We ran HSEsol+SOC on the AuNiBi₂ (101̄0) surface (P3̄m1, #164) (film thickness 3.8 Å) (remark: doubtful: it includes the strain energy of another functional's geometry) and found that its surface energy is 0.43 J/m². When the CuGa₂AsSe₂ (010) surface (Cmc2₁, #36) (film thickness 6.8 Å) is calculated with GGA-PBEsol, the surface energy is 0.29 J/m². We ran HSE on the (001) surface of α-NaVO3 (C2/c) (11.1 Å film) and found that its surface energy is 0.45 J/m². We ran DFT-LDA on the (110) surface of FePtCu (Imm2) (8.6 Å film) (remark: doubtful: it includes the strain energy of another functional's geometry) and found that its surface energy is 2.10 J/m². When the Mg₃Y₃AgZn₂ (101̄0) surface (P6̄2m, #189) (film thickness 12.9 Å) is calculated with GGA-PBEsol, the surface energy is 1.32 J/m². When the ScPbIO₆ (112̄0) surface (P312, #149) (film thickness 8.1 Å) is calculated with mBEEF (remark: doubtful: it includes the strain energy of another functional's geometry), the surface energy is 1.02 J/m². When the LaPt₂SnP (110) surface (P4/nmm, #129) (film thickness 4.5 Å) is calculated with PET-OMat-S (machine-learned potential), the surface energy is 0.72 J/m². When the Y₄PtZn₂Al (112̄0) surface (R3̄m, #166) (film thickness 9.9 Å) is calculated with r2SCAN+SOC (remark: doubtful: it includes the strain energy of another functional's geometry), the surface energy is 1.12 J/m². We ran r2SCAN+rVV10 on the FeCo₅Ni₂ (100) surface (I4/mmm, #139) (film thickness 5.2 Å) (remark: doubtful: it includes the strain energy of another functional's geometry) and found that its surface energy is 2.76 J/m². When the (001) surface of CrB-type YSi (Cmcm) (11.4 Å film) is calculated with HSE (remark: doubtful: it includes the strain energy of another functional's geometry), the surface energy is 1.23 J/m². We ran r2SCAN+rVV10 on the Pt₂GeSn (100) surface (Pmmn, #59) (film thickness 11.9 Å) (remark: doubtful: it includes the strain energy of another functional's geometry) and found that its surface energy is 1.32 J/m². When the NaScGe₂O₆ (001) surface (C2/c, #15) (film thickness 5.3 Å) is calculated with MACE-MPA-0 (machine-learned potential), the surface energy is 1.08 J/m². We ran r²SCAN on the CrAu₈Ag₂ (001) surface (P1̄, #2) (film thickness 15.1 Å) (remark: not the ground state; doubtful: it includes the strain energy of another functional's geometry) and found that its surface energy is 1.08 J/m². When the VCu₂ (100) surface (I4/mmm, #139) (film thickness 8.8 Å) is calculated with r2SCAN+D3(BJ)-ATM, the surface energy is 2.44 J/m². We ran r²SCAN on the BaSbAs (010) surface (P2₁/m, #11) (film thickness 8.5 Å) and found that its surface energy is 0.38 J/m². We ran HSE on the BaRh₂In (101̄0) surface (R3̄m, #166) (film thickness 8.0 Å) (remark: doubtful: it includes the strain energy of another functional's geometry) and found that its surface energy is 1.04 J/m².